Calculated properties

According to DFT (PBEsol), the (0001) facet of Ni3Cu2Al (#164) (18.5 Å film) has a density of states within about 0.2 eV of the Fermi level of 0.904 states/eV per atom.
At the HSE06 hybrid DFT level, the (11-20) facet of lutetium(III) telluride (#148) (14.6 Å film) shows an electron affinity of 4.32 eV.
At the HSE06 hybrid DFT level, the (100) facet of BaAgBi (#129) (7.5 Å film) shows a calculated band gap of 0.58 eV.
According to r2SCAN meta-GGA, Al replacing Zn (Al_Zn) in KZnSb (#187) (1 in 8) has a lattice constant a of 4.522 Å, a lattice constant c of 5.386 Å, a mean distance from the doped site to its 3 nearest neighbours of 2.648 Å and a change in volume per atom of 0.869 %.
According to r2SCAN meta-GGA, Cd5ZnS5Te (#156) has a lattice constant a of 4.173 Å and a lattice constant c of 20.59 Å.
According to optB88-vdW, HfTa4Si3 (#140) (remark: doubtful: it includes the strain energy of another functional's geometry) has a formation energy of -0.45 eV/atom.
At the r2SCAN meta-GGA level, the (001) facet of CmAs (#225) (14.5 Å film) shows a net magnetic moment of 3.50 μB/atom.
At the HSE06+D3(BJ) level, Br replacing S (Br_S) (site 2 of 3) in Zr2S3Te (#12) (1 in 18) (remark: doubtful: it includes the strain energy of another functional's geometry) shows a substitution energy of 0.28 eV.
At the r2SCAN+D3(BJ) level, the (010) facet of Ca5As4P4 (#12) (6.0 Å film) shows a surface energy of 0.84 J/m2.
At the DFT (PBEsol) level, the (010) facet of Bi2InS4Cl (#12) (3.9 Å film) shows a surface energy of 0.26 J/m2.
According to MS1, Ca2LaInSe3S (#6) (remark: doubtful: the gap is so narrow that the bands may be inverted) has a mean electron effective mass of 0.58 m_e.
At the MACE-MPA-0 (machine-learned potential) level, Pt3Ni4 (Immm) shows a bulk modulus of 222 GPa.
According to HSE06 hybrid DFT, Cl replacing S (Cl_S) in CdIn2S2Se2 (#5) (1 in 10) has a calculated widest gap near the Fermi level of 2.026 eV and a calculated gap between filled and empty levels of 0.000 eV. In experiments on undoped CdIn2S2Se2 (phase not stated), the band gap is 1.95 eV (298 K).
At the r2SCAN meta-GGA level, the (101) facet of Zr4AuGa (#124) (6.3 Å film) shows a density of states within about 0.2 eV of the Fermi level of 1.189 states/eV per atom.
According to r2SCAN meta-GGA, the (10-10) facet of TiPo (#194) (9.7 Å film) has a work function of 3.88 eV.
At the DFT (PBEsol) level, MnFe6Pt3Ni4 (#99) shows an elastic constant C13 of 164.3 GPa, an elastic constant C33 of 301.8 GPa, an elastic constant C44 of 128.9 GPa, a largest spin moment on one atom of 3.229 μB and a Poisson's ratio (Hill average) of 0.291.
At the r2SCAN meta-GGA level, the neutral Rh vacancy (V_Rh) in Mg4RhPd2Ag (#166) (32-atom cell) shows a density of states within about 0.4 eV of the Fermi level of 0.382 states/eV per atom.
At the optB86b-vdW level, Cl replacing I (Cl_I) in Na2TcI6 (#148) (1 in 24) shows a density of states within about 0.4 eV of the Fermi level of 0.832 states/eV per atom.
At the DFT (PBEsol) level, the (100) facet of Ta8Sn (#139) (19.6 Å film) shows a work function of 4.18 eV.
According to rev-vdW-DF2, the neutral Ba vacancy (V_Ba) (11-fold site) in Ba6RhSb2 (#157) (27-atom cell) (remark: doubtful: a label or description may not fit the structure that was computed) has a density of states within about 0.4 eV of the Fermi level of 0.756 states/eV per atom.
At the PBE0-1/3 level, CdHg3S4 (#215) shows a calculated band gap of 2.03 eV.
According to HSE06 hybrid DFT, the (110) surface of Ta3W5 (P4/mmm) (4.5 Å film) has a density of states within about 0.2 eV of the Fermi level of 1.131 states/eV per atom.
At the EV93 level, Ru7Co (#187) shows a density of states within about 0.4 eV of the Fermi level of 0.896 states/eV per atom, a spin polarisation near the Fermi level of -3.67 % and a largest spin moment on one atom of 1.390 μB.
At the TASK level, TiGeSe4 (I41/a) shows a density of states within about 0.4 eV of the Fermi level of 0.244 states/eV per atom.